CCSD(T)//ωB97X-D3(BJ) predicts that the gas-phase dissociative electron attachment e⁻ + HfCl3(NHMe) → HfCl2(NHMe) + Cl⁻ (remark: not checked against measurements) has a thermochemical threshold energy at 0 K of 1.75 eV. RPBE//rev-vdW-DF2 predicts that atomic F adsorbed on Al/Ir-terminated IrAl(110) (remark: the same calculation in rev-vdW-DF2 missed its lab check) has an adsorption energy (negative if bound) of -4.11 eV and a formation energy (against HF(g) and H2(g)) of -0.43 eV. scalar-relativistic LDA gives the manganese–cadmium neutral-atom pair in isolation (lowest-lying state found, measured from the free-atom dissociation limit) (remark: not checked against measurements) an interaction energy (2.2 Å apart) of 0.698 eV, an interaction energy (2.4 Å apart) of 0.033 eV, an interaction energy (2.6 Å apart) of -0.245 eV, an interaction energy (2.8 Å apart) of -0.340 eV and an interaction energy (3 Å apart) of -0.348 eV. r2SCAN+rVV10 predicts that the reaction Mo(PhEt)2 → C16H19Mo* + H* (by C-H scission; Mo(PhEt)2 = bis(ethylbenzene)molybdenum) at a full inhibitor layer of (dimethylamino)trimethylsilane (bound by SiMe3(NMe2) → SiC5H14N* + ½ H2; 2.0 per nm²) on clean (110) facet of W (1.48 nm² periodic slab model) (remark: an unconfirmed saddle; other bonds change too; the inhibitors move aside, over an unknown barrier) has a reacting C-H distance at the transition state of 1.62 Å, a reacting H-W distance at the transition state of 1.84 Å and a reacting C-W distance at the transition state of 2.23 Å. a collision-limit estimate on ωB97M-V//PBE0-D3(BJ) predicts that the gas-phase reaction MoPhCl5 → MoCl5 + Ph (remark: not checked against measurements; unsure, as CCSD(T) disagrees; at the collision or kT/h limit) has a log10 of an upper bound on the high-pressure rate constant in s⁻¹ (300 °C) of 13.1 and a log10 of an upper bound on the high-pressure rate constant in s⁻¹ (400 °C) of 13.1. DD-PBE0 on HSE06 geometries predicts that the point defect Ir_Si in alpha-quartz silicon(IV) oxide in P3₂21, #154 (charge +2, spin 1/2, about C2 symmetry, nucleus: Ir with 4 O at 1.77 to 1.80 Å, part of the defect and with the most spin) (remark: transition-metal guests' couplings missed their lab check; the orbital term is left out, and may be large; the isotropic part lacks core polarization) has an axial ¹⁹³Ir hyperfine coupling b (A∥ = a + 2b) of -16.3 MHz. r2SCAN+rVV10 gives an N atom (bonded to 2 C and Zr, and to Mo of the surface) of intact adsorbed Zr(NMe2)4 on Mo(110) surface with a 1/2 ML (2×1) oxygen overlayer in threefold sites (surface coverage 0.89 nm⁻²) (remark: partly dissociated, with a bond stretched by over 18%) a shortest bond length N-C of 1.47 Å, a longest bond length N-C of 1.48 Å, a bond length N-Zr of 2.28 Å, a bond length N-Mo (to the surface) of 2.29 Å and a height above the adsorbate-free surface's top heavy atom of 1.3 Å. r2SCAN gives N_O in amorphous In-Ga-Zn-O (In:Ga:Zn = 2:2:1) (original O-site coordination: 1 Ga + 2 In at 1.86, 2.09 and 2.23 Å, respectively) (remark: a learned potential made the glass; not checked against measurements, and a related check on crystals missed; one site in one model; includes a lasting rearrangement of the glass) a transition level above valence band (+1/-1) of 0.83 eV. RPBE//rev-vdW-DF2 predicts that H elimination from adsorbed cyclo[CH₂CH₂CH₂CH₂CH₂] to adsorbed cyclo[CH₂CH₂CH₂CH₂CH] plus adsorbed H on the Si-terminated NbSi₂(101̄2) surface (remark: not checked against measurements) has a reaction energy (each species adsorbed separately) of -0.07 eV. optB88-vdW//rev-vdW-DF2 predicts that the reaction Ru(C6H6)(chd)* → Ru(cyclo[CCHCHCHCHCH])(chd)* + H* on Ru(0001) precovered with 1.3 C6H6 per nm² (1.59 nm² cell, chd: 1,3-cyclohexadiene) (remark: the same calculation in rev-vdW-DF2 missed its lab check on clean surfaces' barriers; the barrier may be too high, as the path starts above the reactants' lowest state; the clean surface's cell may differ in width) has an energy of the transition state less that on the clean surface, both relative to the gas of 0.38 eV. HSE06 on r2SCAN geometries predicts that an O atom (neighbours Ga at 1.84 Å (which has 3 O), Ga at 1.87 Å (4 O), In at 2.34 Å (5 O); 2.59 Å from the defect) at an O vacancy holding two H (charge 0; as two H on metals; the missing O was bonded to 2 In, 1 Ga and 1 Zn; nearest metals In at 2.0 Å, Ga at 2.3 Å, In at 2.5 Å, Zn at 2.5 Å and Zn at 3.4 Å) in low-density a-InGaZnO₄ model with ρ = 4.75 g·cm⁻³ (remark: such values missed their lab check; a learned potential made the glass) has a quadrupole coupling C_Q of ¹⁷O of 5.36 MHz and a field-gradient asymmetry η of 0.42. DD-r2SCAN predicts that the point defect Cdᵢ in elemental silicon (Si) (overall spin moment 0 μB when the defect charge is +2, 1 μB when it is +1) (remark: one charge is never the lowest (negative U); such values missed their lab check) has a vertical emission energy if radiative (electron capture at charge +2) of 0.60 eV, a vertical photoionization energy (electron release from charge +1) of 0.62 eV, a vertical emission energy if radiative (hole capture at charge +1) of 0.53 eV and a vertical photoionization energy (hole release from charge +2) of 0.55 eV. ωB97M-V/SMD//B3LYP-D4 predicts that the aqueous cleavage of the Si-N bond of Si(OH)3-NHSiH3 (a cluster model of silicon nitride) by HO2⁻ (keeping its O-O bond) (3 further explicit waters, etchant at 1 mol/L, associative path) (remark: this method missed its lab check) has an electronic energy of the reactant complex relative to the separated reactants of -75.2 kJ/mol, an electronic energy of the first transition state relative to the separated reactants (Si-O forms) of -42.4 kJ/mol, an electronic energy of the first intermediate relative to the separated reactants (adduct) of -67.3 kJ/mol, an electronic energy of the second transition state relative to the separated reactants (H transfer) of -29.4 kJ/mol, an electronic energy of the second intermediate relative to the separated reactants (adduct) of -49.4 kJ/mol and an electronic energy of the third transition state relative to the separated reactants (H transfer) of -37.5 kJ/mol. harmonic transition-state theory on optB88-vdW//rev-vdW-DF2 predicts that the conversion of adsorbed CH₃ and adsorbed oxygen into adsorbed CH₂ and adsorbed OH on Rh(111) (remark: the same calculation in rev-vdW-DF2 missed its lab check on barriers) has a log10 of the forward rate constant in s⁻¹ (200 °C, per site at unit coverages) of -0.3, a log10 of the forward rate constant in s⁻¹ (300 °C, per site at unit coverages) of 2.0, a log10 of the forward rate constant in s⁻¹ (400 °C, per site at unit coverages) of 3.7 and a log10 of the backward rate constant in s⁻¹ (300 °C, per site at unit coverages) of 2.9. r2SCAN-D4//ωB97X-D3(BJ) predicts that the gas-phase ligand exchange SiH3N(CH3)2 + Al(N(CH3)2)3 → SiH2(N(CH3)2)2 + AlH(N(CH3)2)2 (remark: not checked against measurements; the saddle lies below the separated products; a lower saddle may exist) has an activation enthalpy at 298 K (from separated reactants, singlet path) of -6.6 kJ/mol. r2SCAN ΔSCF on r2SCAN+rVV10 geometries gives a surface Al atom (bonded to 3 O, and to Cl of the adsorbate; 0.4 Å above the adsorbate-free surface's top heavy atom; one of 3 alike) beside reacted NbCl5 (split into Cl4Nb (on Al and O) and Cl (on Al)) on bare (0001) surface of α-Al₂O₃ (surface coverage 0.73 nm⁻²) (remark: its lab check passed, but had no case like this; its calibration, in a metal, may not carry over; other products may be lower) a core-level Al 2p3/2 binding energy (from the vacuum level of the adsorbate-free surface, calibrated to one measured line) of 79.01 eV. LAK on r2SCAN geometries predicts that an O atom (of a hydroxyl; neighbours In at 2.16 Å (which has 6 O), In at 2.17 Å (6 O), Zn at 2.25 Å (5 O); H at 0.981 Å; 0.98 Å from the defect) at interstitial H (charge -1; as a hydroxyl; nearest metals Zn at 2.2 Å, In at 2.5 Å, In at 2.7 Å, Ga at 3.3 Å and Ga at 3.3 Å) in amorphous indium gallium zinc oxide with an atomic ratio of In:Ga:Zn = 3:1:2 (remark: such values missed their lab check; a learned potential made the glass; the structure isn't a minimum in HSE06; it may ionize in a larger cell; metals trap two of the electrons, and in HSE06 such forms are almost never as stable as charge +1; includes a lasting rearrangement of the glass) has a quadrupole coupling C_Q of ¹⁷O of -5.75 MHz and a field-gradient asymmetry η of 0.57. r2SCAN on r2SCAN+rVV10 geometries predicts that an unsupported 2-cation-layer ZrO₂ (111) slab cleaved from the cubic Fm-3m phase (adsorbates: none, symmetry: constrained) (remark: not checked against measurements) has an energy of the crystal that it was cut from relative to the bulk monoclinic (P21/c) phase of 167.6 meV per cation. r2SCAN (VASP) predicts that O on C's site at the stacking fault (4,1) on (0001) in SiC in P63mc (4H polytype, Zhdanov numbers counted towards the Si face, charge 0) has a relaxation volume (far from the fault) of 2.8 Å³. RPBE + defect scattering theory predicts that the point defect Cu_Co in cubic cobalt monosilicide (CoSi) in P2₁3, #198 (remark: not checked against measurements; only the initial slope, as a whole at.% may add far less; may not be converged with the cell's size) has a residual resistivity in the dilute limit of 232 μΩ cm per at.%. rev-vdW-DF2//r2SCAN+rVV10 predicts that RuO4 adsorbed on a full inhibitor layer of 1-hexyne (bound by BuCCH → C6H9* + ½ H2; 6.1 per nm²) on bare Cu(111) (1.48 nm² cell) (remark: not checked against measurements; it binds more strongly between the inhibitors; the adsorbed precursor is ionized, so this holds only at about one per cell) has a molecular adsorption energy (negative if bound) of -0.94 eV. r2SCAN + dilute-defect thermodynamics predicts that hexagonal dipalladium silicide (Pd₂Si) in P6̄2m, #189 (0.2 atomic percent excess palladium) (remark: this method missed its lab check on diffusion in compounds; the crystal distorts easily, so it may depend on the cell) has an effective activation energy at 300 °C of diffusion by the Pd vacancy, formation plus migration (in the basal plane) of 2.32 eV and an effective activation energy at 300 °C of diffusion by the Pd interstitial, formation plus migration (in the basal plane) of 0.44 eV. r2SCAN gives wz-AlN with a cation-site Sc concentration of 12.5% (cell and ions relaxed to zero stress, single Al₄₂Sc₆N₄₈ SQS cell) (remark: the same calculation in r2SCAN+rVV10 missed its lab check) an optical permittivity perpendicular to c of 4.48 and an optical permittivity along c of 4.68. transition-state theory on rev-vdW-DF2//r2SCAN+rVV10 (no better than guessing on published processes) gives the initial uptake of HfCl4 after the inhibitor trimethoxy(propyl)silane (100 Pa; a full layer wherever it stays) on bare Cu(111) surface relative to amorphous Ta₂O₅ with 4.7 OH nm⁻² (p_precursor = 10 Pa) (remark: this method missed its lab check on sticking probabilities; first steps on ideal surfaces, not a film's selectivity; one patch of a glass that a learned potential made; the limits are for a further step that takes 1 s or no time; the slab has a lower form; this approach missed its lab check on selectivity; uptake on Ta2O5 may be too high) a lower limit of log10 of the uptake rate on Cu(111) over that on Ta2O5 (150 °C) of -8.8, a lower limit of log10 of the uptake rate on Cu(111) over that on Ta2O5 (250 °C) of -10.2, a upper limit of log10 of the uptake rate on Cu(111) over that on Ta2O5 (150 °C) of 0.0 and a upper limit of log10 of the uptake rate on Cu(111) over that on Ta2O5 (250 °C) of 0.0. r2SCAN+rVV10 predicts that the reaction Si-CH3 + HF → Si-F + CH4 of one molecule with one Si-CH3 bond in hydrogenated amorphous silicon carbonitride (SiCN:H) with 39% H (modelled as Si36N22C28H54) (at one 1.85 Å bond picked for a low product, with the attacked Si bonded to 2 N and 2 C, and the leaving C to 3 H and 1 Si at angles of 108°, 110° and 114° to the bond, at the transition state) (remark: the glass is a bond-switching model; the highest of 2 saddles) has a Bader charge of the attacked Si of 2.95 e, a Bader charge of the leaving C of -0.53 e, a Bader charge of the molecule's F of -0.80 e and a Bader charge of the transferred H of 0.27 e. scalar-relativistic MP2 predicts that the chlorine–silver neutral-atom pair in isolation (lowest state found, impact parameter b = 0, vs. E_cm) (remark: not checked against measurements) has a distance of closest approach (at 1000 eV) of 0.567 Å and a distance of closest approach (at 3000 eV) of 0.3863 Å. optB88-vdW on rev-vdW-DF2 geometries gives an ordered monolayer of the thiol C6H6S (R-SH → RS* + H*, R = phenyl, H* on a surface anion) on clean monoclinic HfO₂(001) (remark: this kind of calculation missed its lab check; at one density or more, includes a rearrangement of the surface) a packing density with the lowest energy per molecule (out of 2.53 and 3.79) of 2.53 molecules/nm². r2SCAN gives Cd on Si's site in beta-Si3N4 in P63/m (net spin 1 μB at charge +1 and 2 μB at charge 0) (remark: the spin is unsure; a lower electronic state was found; one vibration describes it poorly; the carrier changes its orbital on the way; one charge would lose its carrier to a band; such barriers missed their lab check, and real ones can be far lower) a classical capture barrier from the configuration-coordinate curves (electron capture at charge +1) of 1.39 eV. scalar-relativistic ωB97M-V predicts that the neon–copper neutral-atom pair in isolation (lowest state found, impact parameter b = 0, vs. E_cm) (remark: not checked against measurements) has a distance of closest approach (at 1000 eV) of 0.4126 Å and a distance of closest approach (at 3000 eV) of 0.270 Å. scalar-relativistic r2SCAN gives the calcium–thallium neutral-atom pair in isolation (lowest electronic state found, classical scattering, repulsive part of the potential, Ca projectile on a stationary Tl target, lab-frame energy) (remark: not checked against measurements) a nuclear stopping cross section (at 120 eV) of 160 eV Å², a nuclear stopping cross section (at 359 eV) of 290 eV Å², a nuclear stopping cross section (at 1196 eV) of 522 eV Å² and a nuclear stopping cross section (at 3588 eV) of 818 eV Å². HISS predicts that F_O in amorphous In-Ga-Zn-O (In:Ga:Zn = 2:1:2) (E_F = E_CBM, chemical potentials from ½F₂ and ½O₂, O site with bonds of 1.94 Å to Ga, 1.98 and 1.99 Å to Zn and 2.22 Å to In before substitution) (remark: a learned potential made the glass; not checked against measurements; one site in one model) has a formation energy (charge +1) of -0.25 eV. DD-r2SCAN predicts that the point defect Ru_Ga in gallium mononitride (GaN) (total magnetic moment 3 μB for q = 0 and 4 μB for q = -1, metastable configuration at q = 0) (remark: a lower electronic state was found; the spin is unsure; such values missed their lab check) has a vertical emission energy if radiative (electron capture at charge 0) of 0.29 eV, a vertical photoionization energy (electron release from charge -1) of 1.84 eV, a vertical emission energy if radiative (hole capture at charge -1) of 1.85 eV and a vertical photoionization energy (hole release from charge 0) of 3.40 eV.